DFT results

cubic Mo3Si [Pm-3n, no. 223], free-standing (100) nanofilm (thickness 0.92 nm), 7 atomic layers thick, with two Mo/Si-terminated surfaces
functional: DFT-r2SCAN
remark: not checked against measurements
formation energy per atom relative to the bulk compound at 0 K (chemical potential of excess atoms taken from silicon in the diamond structure): 0.484 eV/atom
excess energy per unit nominal surface area at 0 K with diamond-structure silicon as the reference for surplus atoms: 2.43 J m⁻²

Si3Ge:Ga (P-4m2, [Ga] = 2.5×10²⁰ cm⁻³, 0.694% of Si sites), ordered alloy, periodic neutral dopants, site beside 2 Si and 2 Ge, undoped r2SCAN lattice, site symmetry mm2, no SOC
functional: LAK on r2SCAN geometries
remark: the same calculation in HSE06 missed its lab check; another form is close in energy, and other methods may prefer it
optical m* for p-type carriers: 0.340 m0
ħω_p: 1.01 eV

amorphous Ga-Zn oxide (Ga:Zn = 1:1), O atom (bonded to 1 Ga and 3 Zn; to 4 Zn without the defect; 3.03 Å from the defect) at an O vacancy (charge +2; the missing O was bonded to 2 Ga and 1 Zn; nearest metals Zn at 2.5 Å, Ga at 2.9 Å, Ga at 2.9 Å, Zn at 2.9 Å and Ga at 3.1 Å)
functional: HSE06 on r2SCAN geometries
remark: such values missed their lab check; a learned potential made the glass; includes a lasting rearrangement of the glass
¹⁷O C_Q: 3.41 MHz

H transfer from adsorbed SiH3CH3 to the surface, leaving adsorbed SiH2CH3, on Si-terminated C54-TiSi2(111) already bearing 4.4 CH3CH(CH3)O per square nanometer, in-plane cell area 1.36 nm²
functional: optB88-vdW//rev-vdW-DF2
remark: the same calculation in rev-vdW-DF2 missed its lab check on clean surfaces' barriers; the layer has a lower arrangement that the search missed; the saddle has no imaginary mode on a rigid slab; the surface itself rearranges; counts from the reactant's rearranged layer; the top may be too high, as its layer is in a higher form than the reactant's; the search may have missed a lower arrangement of the layer; a reactant or product has no intact minimum; it binds differently on the clean surface; the clean surface's value is doubtful
ΔΔE_TS (covered − clean, each vs. gas phase): 1.27 eV

hexagonal Ti3SiC2 [P63/mmc, no. 194], migration of the O interstitial, at the rate-limiting saddle point for three-dimensional migration, O adjacent to 1 C and 4 Ti, while at equilibrium O replaces one C and pushes it off its site
functional: DFT-r2SCAN
remark: rough, from a coarse k-mesh
Ω_rel: 10.9 Å³

As vacancy near the Al2O3/In0.5Ga0.5As(001) interface with As termination, 6.8 Å into the In0.5Ga0.5As from interface 1, the upper As-terminated (001) face of In0.5Ga0.5As against Al2O3, at a site bonded to 2 Ga + 2 In, Fermi level at the VBM of In0.5Ga0.5As, against grey As
functional: HISS
remark: one site in one model; not checked against measurements
ΔEf, charge state +3: 2.47 eV
ΔEf, charge state +2: 2.67 eV
ΔEf, charge state +1: 2.29 eV
ΔEf, charge state 0: 3.26 eV
ΔEf, charge state -1: 4.23 eV

orthorhombic MoN [Pnma, no. 62], vacancy-mediated migration of Cd, Mo-site substitution plus Mo vacancy, b < c < a cell convention
functional: PBEsol on r2SCAN geometries
remark: not checked against measurements; the perfect host can distort, which makes this less sure; a structure wasn't relaxed in its final electronic state
solute–vacancy binding energy (positive = attractive): 0.66 eV

amorphous HfO2/amorphous In2O3 heterostructure, O atom (bonded to 3 In at 2.03 to 2.16 Å; 3.0 Å from the defect's centre; 4.2 Å into the amorphous In2O3 from the interface) at an O vacancy (charge 0; 1.3 Å into the amorphous In2O3 from the interface) in a stack
functional: PBEsol ΔSCF on HSE06 geometries
remark: atoms' shifts narrowly missed their lab check; one small model of the interface
O 1s binding energy shift with respect to the same atom without the defect: 0.11 eV
O 1s core-level shift in the initial-state approximation, with respect to the same atom in the absence of the defect: 0.33 eV
final-state term of ΔEB(O 1s) relative to the same atom in the defect-free model: -0.22 eV

AlN, Sc–B defect pair (Sc_Al–B_Al), charge -1, spin 1/2, about C1 symmetry, nucleus: Sc with 5 N at 2.08 to 2.86 Å, part of the defect and with the most spin
functional: r2SCAN on HSE06 geometries
Voronoi atomic spin population ρ: 0.326 electrons

amorphous oxide with a metal composition of In:Ga:Zn = 1:2:1, O atom (neighbours Zn at 1.99 Å (which has 4 O), In at 2.16 Å (6 O), Ga at 2.18 Å (5 O), In at 2.23 Å (6 O)), melt-quench model no. 5, without defects, 1 eV smearing, energy calibration from the experimental ZnO peak position
functional: r2SCAN with a full core hole
remark: not checked against measurements; a learned potential made the glass
O K-edge XANES peak height (absolute cross section, peak 1 of 2): 1.01 Mb
X-ray absorption cross-section σ at the 2nd of 2 O K-edge peaks: 0.76 Mb

InN (P63mc) with S on 6.25% of the N sites (2.0×10²¹ cm⁻³), periodic array of neutral dopants, at the undoped r2SCAN lattice, no spin-orbit coupling
functional: TASK on r2SCAN geometries
remark: not checked against measurements
Fermi energy EF above the conduction-band minimum (CBM): 2.016 eV

O-precovered Ru(0001) (0.25 ML, hcp sites, 2×2), C atom (bonded to H and 2 C, and to Ru of the surface; one of 2 alike) of intact adsorbed NiCp2, surface concentration Γ = 0.99 nm⁻²
functional: PBEsol ΔSCF on r2SCAN+rVV10 geometries
remark: its lab check passed, but had no case like this; partly dissociated, with a bond stretched by over 18%
binding energy of the C 1s photoemission line (zero at the Fermi level, calibrated using one measured line): 283.47 eV

P63mc phase of AlN incorporating 3.0×10²¹ Si atoms per cm³ in place of 6.25% of its Al atoms, regular array of uncharged dopant atoms, r2SCAN-optimized cell of the undoped host, site point group 3m, spin-orbit effects omitted
functional: DFT-r2SCAN
remark: not checked against measurements; another form is close in energy, and other methods may prefer it; its carriers are neither clearly free nor bound; the conduction band edge is ill-defined
energy of the lowest split conduction-band-edge level in the doped crystal relative to the undoped edge: -0.630 eV
unfolding weight of the lowest-energy CBM sublevel: 44 %
E(2nd-lowest split CBM level, doped) − E_CBM(undoped): 0.178 eV
Bloch spectral weight of the next-to-lowest level of the split CB edge: 51 %

cubic PtAl [P213, no. 198], chemical (antisite) disorder, degree of long-range order η = 0.00, 1 for perfect order, 0 for a random alloy, no lattice vibrations, isotropic average
functional: LDA + Kubo-Greenwood on PBEsol geometries
remark: not checked against measurements; the lattice partly rebuilt itself on relaxing; a cell changed shape, which a film might not allow; not fully relaxed
residual (zero-temperature) resistivity: 132 micro-ohm cm

β-Si3N4 (0001) with surface densities of 6.0 nm⁻² for OH and 6.0 nm⁻² for NH, surface O atom (bonded to Si, and to B of the adsorbate; accepting an H bond from N; level with the adsorbate-free surface's top heavy atom) beside intact adsorbed BF3, surface concentration Γ = 0.67 nm⁻²
functional: PBEsol ΔSCF on r2SCAN+rVV10 geometries
remark: its lab check passed, but had no case like this; the surface is metastable, as it has a lower form; a bond of the surface opens
O 1s binding energy (referenced to the vacuum level of the adsorbate-free surface, calibrated to one measured line): 536.94 eV

amorphous InGaZnO4 surface with 6.9 OH groups per nm², band of the Ga-O stretch of OH bonded to Ga (one mode per cell) at the reacting site after the step O-H* + SiMe3(NMe2) → O-SiMe3* + HNMe2, in-plane cell area of 1.2 nm²
functional: rev-vdW-DF2
remark: such values missed their lab check in r2SCAN+rVV10; one small patch, and a learned potential made the glass; the product may have lower forms
band position (harmonic approximation): 587 cm^-1